DFT results

AFQMC predicts that tetragonal Ga2MgSiN4 (I-42m) has an E_coh of 4.944 eV atom⁻¹.